Calculated properties

BiSnHf (space group No. 129) by r²SCAN+rVV10 -> cell volume per atom 24 A^3/atom
Sn3PtPdRhLa3 (space group No. 174) by DFT-r2SCAN -> formation enthalpy -1.1 eV/atom
BaCuFeCmO5 (space group P4mm) by r²SCAN+U -> modulus of the copper nuclear quadrupole coupling e²Qq/h 60.3 MHz, max. NQR freq. (Cu) 30.1 MHz, main component Vzz of the EFG tensor at Fe -0.68 ×10²¹ V/m², quadrupole asymmetry parameter for iron 0.32
MnCaSrF6 (space group No. 149) by r²SCAN+U -> mean combined spin moment of each Mn atom and the polarization it induces 5 μ_B
LaNaRb2Br6 (space group No. 14) by r²SCAN+rVV10 -> formation enthalpy -2.1 eV/atom
GaInCu2O4 (space group No. 164) by DFT-r2SCAN -> bulk-to-shear modulus ratio 3.25, vl 5.81 km s⁻¹, shear-wave speed cs 2.71 km s⁻¹, mean sound velocity vm 3.06 km s⁻¹, Debye temp. 395 K, κph,min 1.2 W/mK
Ca2BaF8 (space group No. 12) by DFT-r2SCAN -> me* 42.00 m0
Cr2CN (space group No. 25) by DFT-r2SCAN -> cell volume per atom 8 A^3/atom
Mg4Sb2O9 (space group No. 2) by DFT-r2SCAN -> C11 290 GPa, C12 72.4 GPa, C13 113 GPa, C22 250 GPa, C23 102 GPa, C33 253 GPa
Ni9CrGe2 (space group No. 123) by DFT-r2SCAN -> hyperbolic bandwidth 0.00 eV, interband ε2 averaged over 800–2500 nm 61
Sc2Zn7 (space group Cmcm) by DFT-r2SCAN -> cell volume per atom 16 A^3/atom
rutile ZnF2 (space group P42/mnm) by DFT-r2SCAN -> bulk-to-shear modulus ratio 3.12, vl 5.81 km s⁻¹, shear-wave speed cs 2.75 km s⁻¹, mean sound velocity vm 3.10 km s⁻¹, Debye temp. 408 K, κph,min 1.2 W/mK [experiment: longitudinal speed of sound = 5.737 km/s (rutile, 298 K, Hill average of single-crystal constants, ultrasonic pulse), transverse speed of sound = 2.818 km/s (rutile, 298 K, Hill average of single-crystal constants, ultrasonic pulse), Debye temperature = 416.7 K (rutile, 296 K, from elastic constants, from Hill average sound velocities at room temperature, ultrasonic pulse)]
Pu2C2I (space group No. 15) by DFT-r2SCAN -> Pu 6d orbital occupancy per atom 2.1, Pu 5f orbital occupancy per atom 5.3, plutonium 5f band centre (filled states only, valence band top at zero) -1.09 eV, C 2p orbital occupancy per atom 2.9, I 5p orbital occupancy per atom 5.0, iodine 5p band centre (filled states only, valence band top at zero) -4.66 eV
Mg2NiPdGa4 (space group Amm2) by DFT-r2SCAN -> NN Ni–Ga separation 2.44 Å, NN Pd–Ga separation 2.57 Å, NN Mg–Ni separation 2.59 Å, NN Mg–Pd separation 2.63 Å
Cr2SnTeO8 (space group Cmmm) by r²SCAN+U -> average atomic basin volume of chromium from Bader analysis 7.8 Å3, average atomic basin volume of tin from Bader analysis 9.8 Å3, average atomic basin volume of tellurium from Bader analysis 8.5 Å3, average atomic basin volume of oxygen from Bader analysis 12.1 Å3
Al3La9N2 (space group No. 164) by DFT-r2SCAN -> C11 91.9 GPa, C12 28.0 GPa, C13 26.4 GPa, C33 90.8 GPa, C44 30.7 GPa, C14 -0.8 GPa